r2SCAN+rVV10 predicts that the reaction Te(C2H5)2(g) → TeC2H5* + C2H5* (dissociative adsorption; TeC2H5 goes to the Ga atom and C2H5 to the P atom) at two bonded surface atoms (bare Ga and bare P) on bare GaP (110) surface (in-plane supercell area of 1.25 nm²) (remark: charges from the smooth valence density) has a Bader charge on the reacting P atom in the transition state of -0.74 e, a Bader charge on the reacting Ga atom in the transition state of 0.79 e, a Bader charge on the reacting Te atom in the transition state of 0.04 e and a Bader charge on the reacting C atom in the transition state of -0.10 e.